First-principles data

[DFT (r2SCAN)] AgZnSi3AsP4 in No. 1: magnetization M = 0.0 μB/atom
[DFT (r2SCAN)] ZnBeS2 in No. 122, temperature: 300: κ_ph ∥ c (300 K, BTE, r2SCAN) = 21.04 W/(m·K)
[DFT (r2SCAN)] CuNbMoO6 in Cm: volume = 12 Å^3/atom
[DFT (r2SCAN)] CaPbLuTaO6 in No. 4: magnetization M = 0.0 μB/atom
[DFT (r2SCAN)] A15 Mo3Ge (310) surface: surface energy σ = 2.7 J m⁻²
[hybrid DFT (HSE06)] B2 potassium iodide: computed E_g (direct) = 4.82 eV [lab value: KI (rocksalt, Fm-3m): band gap = 6.0 eV]
[r²SCAN+rVV10] GaGe2AsTe6 in No. 146: magnetization M = 0.0 μB/atom
[hybrid DFT (HSE06)] CdZn2Se2Br2 in P-4m2: computed E_g (direct) = 2.70 eV
[DFT (r2SCAN)] Y2GaSi in No. 38: volume = 23 Å^3/atom
[r²SCAN+U] Cu2NiTiO4 in No. 12: volume = 11 Å^3/atom
[the bands' velocities (r²SCAN, with PBEsol's spin-orbit correction)] YHfPd6 in No. 225, spin-orbit: if heavy: r2SCAN plasma frequency = 4.02 eV
[r²SCAN+rVV10] W4Al3B4 in No. 71: modulus of elasticity in shear = 165 GPa, tensile modulus = 408 GPa